Simulation summary

OFR2 gives a Pt atom occupying a Pd lattice site (PtPd) (site 4 of 4) in Nb₂Pd₉In (P4/mmm) (1 of 18 replaced) (remark: doubtful: it includes the strain energy of another functional's geometry) a substitution energy of -0.26 eV.

TM predicts that an As atom occupying a S lattice site (AsS) (site 5 of 8) in Sn₃Pt₂S₈Se₂ (P3m1) (1 of 24 replaced) (remark: doubtful: it includes the strain energy of another functional's geometry) has a substitution energy of 0.82 eV.

r²SCAN gives Sb substituting for Sn in Rh3BSn (I4/mcm) (1 in 6) a substitution energy of 0.37 eV.

DFT-LDA gives a Ge atom occupying a Ga lattice site (GeGa) (next to 2 N) in Ga₃NAs₂ (C222₁) (1 of 12 replaced) (remark: doubtful: it includes the strain energy of another functional's geometry) a substitution energy of 1.37 eV.

TM predicts that a Ta atom occupying a Nb lattice site (TaNb) (site 1 of 3) in Nb₅WC₂N₄ (Imm2) (1 of 10 replaced) (remark: doubtful: it includes the strain energy of another functional's geometry) has a substitution energy of 0.03 eV.

MS0 predicts that P substituting for Se (site 3 of 4) in Cd2HgSe2Te (Cm) (1 in 12) (remark: doubtful: it includes the strain energy of another functional's geometry) has a substitution energy of 1.79 eV.

GGA-PBEsol predicts that an As atom occupying a S lattice site (AsS) (next to 2 Al) in AcAlS₃ (C2/m) (1 of 18 replaced) has a substitution energy of 2.83 eV.

SevenNet-l3i5 (machine-learned potential) predicts that a Bi atom occupying a W lattice site (BiW) in beta-tungsten diphosphide (1 of 12 replaced) has a substitution energy of 3.96 eV.

DFT-LDA predicts that Zr substituting for V in 1T-VSe2 (P-3m1) (1 in 9) (remark: not the ground state; doubtful: it includes the strain energy of another functional's geometry) has a substitution energy of -1.99 eV.

MACE-MPA-0 (machine-learned potential) predicts that B substituting for C in Hf2ZnC (P63/mmc) (1 in 8) has a substitution energy of 1.20 eV.

DFT-LDA gives a Ga atom occupying a Te lattice site (GaTe) (site 1 of 3) in α-arsenic(III) telluride (C2/m) (1 of 18 replaced) (remark: doubtful: it includes the strain energy of another functional's geometry) a substitution energy of 0.61 eV.

GGA-PBEsol gives an In atom occupying a Bi lattice site (InBi) in LaNiBi (P6₃/mmc) (1 of 12 replaced) a substitution energy of 0.98 eV.

PET-OMat-S (machine-learned potential) predicts that a Li atom occupying a Nb lattice site (LiNb) (7-fold site) in Nb₅Se₄ (I4/m) (1 of 15 replaced) has a substitution energy of -0.82 eV.

PET-OMat-S (machine-learned potential) gives a Co atom occupying a Mo lattice site (CoMo) (12-fold site) in Mo₃B₂ (P4/mbm) (1 of 18 replaced) a substitution energy of -0.19 eV.

GGA-PBEsol gives an Y atom occupying a Hf lattice site (YHf) in Hf₄CuSi (P4/mcc) (1 of 16 replaced) a substitution energy of 0.73 eV.

PET-MAD-S 1.6 (machine-learned potential) predicts that an Al atom occupying a Ga lattice site (AlGa) in Y₂IrGa₃ (P6₃/mmc) (1 of 18 replaced) has a substitution energy of -0.11 eV.

DFT-LDA gives a Sn atom occupying a Ga lattice site (SnGa) (site 6 of 6) in Ga₃PAsSb (Pm) (1 of 12 replaced) (remark: doubtful: it includes the strain energy of another functional's geometry) a substitution energy of 1.15 eV.

vdW-DF2 gives a Zr atom occupying a Sr lattice site (ZrSr) in Sr₂CaInN (P4/mmm) (1 of 16 replaced) (remark: doubtful: it includes the strain energy of another functional's geometry) a substitution energy of -0.78 eV.

GGA-PBEsol predicts that Pd substituting for Si (site 2 of 2) in SiSe2 (P21/c) (1 in 8) (remark: doubtful: it includes the strain energy of another functional's geometry) has a substitution energy of 1.89 eV.

GGA-PBEsol predicts that a Pb atom occupying an Al lattice site (PbAl) in cubic Pt₃Al (1 of 8 replaced) has a substitution energy of 2.63 eV.

SevenNet-0 (machine-learned potential) gives Mn substituting for Fe in FeAl3Si2 (Pbcn) (1 in 4) a substitution energy of 0.38 eV.

SevenNet-0 (machine-learned potential) gives Nb substituting for Rh in WRh3 (P63/mmc) (1 in 18) a substitution energy of -0.36 eV.

r2SCAN+SOC gives In substituting for Ga in BaMnGa2Ge (P2/m) (1 in 12) a substitution energy of 0.39 eV.

r2SCAN+rVV10 predicts that a Fe atom occupying a Cu lattice site (FeCu) in CuPN₂ (I-42d) (1 of 8 replaced) (remark: doubtful: it includes the strain energy of another functional's geometry) has a substitution energy of 0.81 eV.

GGA-PBEsol predicts that Au substituting for Pt in Cs3PtH5 (P4/mbm) (1 in 4) has a substitution energy of 1.91 eV.

r²SCAN predicts that a Ga atom occupying a Si lattice site (GaSi) in caesium hexafluorosilicate (Fm-3m) (1 of 4 replaced) (remark: doubtful) has a substitution energy of 6.98 eV.

DFT-LDA predicts that a Si atom occupying an In lattice site (SiIn) in NaInSe₂ (R-3m) (1 of 7 replaced) (remark: doubtful: it includes the strain energy of another functional's geometry) has a substitution energy of 1.32 eV.

HSE predicts that Hg substituting for In (10-fold site) in Zn2In3 (P63/mmc) (1 in 18) (remark: doubtful) has a substitution energy of 0.10 eV.

GGA-PBEsol predicts that Ba substituting for Sc in rock-salt ScS (Fm-3m) (1 in 16) has a substitution energy of 1.69 eV.

r2SCAN+SOC predicts that a Mg atom occupying a Zn lattice site (MgZn) in BaSr₂Zn (C2/m) (1 of 8 replaced) (remark: doubtful: it includes the strain energy of another functional's geometry) has a substitution energy of 0.38 eV.

PET-OMat-S (machine-learned potential) gives a Zn atom occupying a Pd lattice site (ZnPd) in PtPdCu₆ (P4/mmm) (1 of 4 replaced) a substitution energy of 0.08 eV.

r²SCAN predicts that a Si atom occupying a Ga lattice site (Si_Ga) in V₆CrGa (Pm-3) (1 of 4 replaced) has a substitution energy of -1.06 eV.